Calculated properties

With r²SCAN, we obtain for monoclinic Ga4La2Y3 (space group P2_1/c, monoclinic) an electrons per atom (filled shells, La 5d) of 2.0, a band centre from the Fermi level (filled shells, La 5d) of -1.35 eV, an electrons per atom (filled shells, La 4f) of 0.1, a band centre from the Fermi level (filled shells, La 4f) of -0.78 eV, an electrons per atom (filled shells, Y 4d) of 1.9 and a band centre from the Fermi level (filled shells, Y 4d) of -1.42 eV.